| Formula | System | Functional | Remark | E_f (q = +1) [eV] |
|---|---|---|---|---|
| one F atom replacing one O atom in a-InGaZnO4 at a reduced density of 5.53 g/cm³ | at an O site originally bonded to Zn at 1.84 Å, Zn at 1.87 Å, In at 2.11 Å, Fermi level at the conduction band minimum, against ½F2 and ½O2 | r²SCAN | a learned potential made the glass; not checked against measurements; one site in one model; may include the glass's own relaxation; includes a lasting rearrangement of the glass | -1.32 |